We ran LAK on r2SCAN geometries on a Ga atom (bonded to 4 O; 3.23 Å from the defect) at an O vacancy holding one H (charge +1; as H on metal; the missing O was bonded to 2 In and 1 Ga; nearest metals Ga at 1.9 Å, In at 2.1 Å, In at 2.5 Å, Ga at 3.3 Å and In at 3.7 Å) in amorphous InGaZnO4 of low density (4.75 g/cm³) (remark: such values missed their lab check; a learned potential made the glass) and found that its ⁷¹Ga quadrupolar coupling constant C_Q is -15.9 MHz. We ran HSE06 on r2SCAN geometries on a Ga atom (bonded to 4 O; 3.56 Å from the defect) at interstitial H (charge +1; as a hydroxyl; nearest metals Ga at 2.5 Å, Ga at 2.7 Å, Ga at 2.8 Å, Ga at 2.8 Å and Ga at 2.8 Å) in amorphous Ga2O3 (a-Ga2O3) (remark: such values missed their lab check; a learned potential made the glass) and found that its ⁷¹Ga quadrupolar coupling constant C_Q is -11.9 MHz.